When Ti₆CoNi₅ (space group C2/m) is calculated with MACE-MPA-0 (machine-learned potential) (remark: doubtful: the cell and its end members may not have kept one structure), the energy of mixing from TiCo and TiNi in the Immm structure is 5.626 meV/atom.

We ran vdW-DF2 on Ti₃CoNi₂ (space group Immm) (remark: doubtful: it includes the strain energy of another functional's geometry) and found that its energy of mixing from TiCo and TiNi in the Immm structure is 8.946 meV/atom.